{"formula": "corundum (Al₂O₃)", "case": "nearest-neighbor v(O)–Ca(Al) pair, charge 0, spin 1/2, about C1 symmetry, nucleus: Al with 5 O at 1.83 to 1.96 Å, with the most spin", "xc": "DD-PBE0 on HSE06 geometries", "remark": "the sign means little, as η is near 1", "²⁷Al quadrupolar coupling constant [MHz]": 2.96}